Computed values

Task: estimate the DFT-r2SCAN result for a Cl dopant on a C site (Cl_C) in 4H-SiC (h configuration on the C sublattice, M(q = +1) = 0 μ_B, M(q = 0) = 1 μ_B) (remark: the spin is unsure; a lower electronic state was found; the carrier changes its orbital on the way; from an extrapolated curve; such barriers missed their lab check, and real ones can be far lower).
Answer: classical thermal barrier for electron capture from the 1D configuration-coordinate model, starting charge state +1 0.00 eV, Marcus barrier height for electron trapping at the defect with charge +1 0.00 eV and nonradiative hole capture barrier in the Marcus approximation, charge state 0 before capture 0.81 eV

Q: What does DFT-HSE06 give for an Os dopant on a Hf site (Os_Hf) in baddeleyite-type HfO2 (μ_tot(q = -2) = 0 μB, μ_tot(q = -3) = 1 μB) (remark: a lower electronic state was found; one charge is never the lowest (negative U); one vibration describes it poorly; such barriers missed their lab check, and real ones can be far lower)?
A: The classical thermal barrier for electron capture from the 1D configuration-coordinate model, starting charge state -2 is 1.66 eV.

Task: estimate the DFT-HSE06 result for interstitial Cu in alpha-quartz SiO2 in P3221 (net spin 1 μB at charge 0 and 0 μB at charge -1, in a metastable form at charge 0) (remark: one charge is never the lowest (negative U); from an extrapolated curve; such barriers missed their lab check, and real ones can be far lower).
Answer: ΔEb for hole capture, q = -1 (classical, from potential energy curves along the configuration coordinate) 2.41 eV

Q: What does HISS give for the Mg-vacancy pair (Mg_Si–Vac_N) in β-Si3N4 (3-fold Si-coordinated N site, mean distance 1.73 Å, total magnetic moment 0 μB for q = +1 and 1 μB for q = 0) (remark: one charge is never the lowest (negative U); from an extrapolated curve; such barriers missed their lab check, and real ones can be far lower)?
A: The classical thermal barrier for electron capture from the 1D configuration-coordinate model, starting charge state +1 is 0.72 eV.